DFT (r2SCAN) predicts that an O atom (bonded to 1 In, 1 Ga and 1 Zn; 3.77 Å from the defect) at an O vacancy holding one H (charge -1; as H on metal; the missing O was bonded to 2 In, 1 Ga and 1 Zn; nearest metals Zn at 1.9 Å, Ga at 2.0 Å, In at 2.6 Å, In at 2.8 Å and Ga at 3.2 Å) in InGaZnO$_{4}$ (amorphous, low density, 5.53 g/cm³) (remark: not checked against measurements; a learned potential made the glass; metals trap two of the electrons, and in HSE06 such forms are almost never as stable as charge +1; without the cell's charged background, about 0.2 eV higher per unit of positive charge; with the core hole its sign may differ) has an initial-state O 1s binding-energy shift (relative to its element's mean in the defect-free film) of -0.21 eV and an initial-state O 1s binding-energy shift (relative to the same atom without the defect) of -0.03 eV. ωB97X-D3(BJ) predicts that gaseous HfBr2⁺ (doublet, cation of: hafnium dibromide) has a harmonic wavenumber (mode 1 of 3 in ascending order) of 66 cm-1, a harmonic wavenumber (mode 2 of 3 in ascending order) of 306 cm-1 and a harmonic wavenumber (mode 3 of 3 in ascending order) of 322 cm-1.